r2SCAN+U run on wolframite-type nickel tungstate finished: r2SCAN+U BTE phonon MFP at 50% thermal conductivity accumulation at 300 K = 37.9 nm, r2SCAN+U BTE 4ph share of heat-carrying phonon scattering at T = 300 K = 3.5 %, enhancement of lattice thermal conductivity by isotopic purification at 300 K (r2SCAN+U) = 0.88 %
DFT (r2SCAN) run on BaCu4As3 in P4/mmm, (101) surface finished: work function φ = 4.33 eV
hybrid DFT (HSE06) run on CuHg2GaS4 in I-4, #82 finished: computed smallest direct band-gap energy Eg,dir = 1.02 eV, theoretical density = 6.21 g cm⁻³, signed distance to the hull of all other phases (positive above) = 7 meV/atom
r2SCAN+rVV10 run on PbY2O2 in I4/mmm finished: E_form = -2.84 eV atom⁻¹
DFT (r2SCAN) run on AgBiTe2 in R-3m (remark: only rough, in a semimetal) finished: ωp,mid/ωp,max (principal values) = 0.94
r2SCANh run on Li5InS4 in P21/m, #11 finished: E_form = -1.34 eV atom⁻¹
DFT (r2SCAN) run on MgW3O9 in P-3m1 finished: magnetic moment = 0.00 Bohr magnetons per atom
DFT (r2SCAN) run on Ti2MoIr in Fm-3m, #225 finished: bulk modulus B = 221 GPa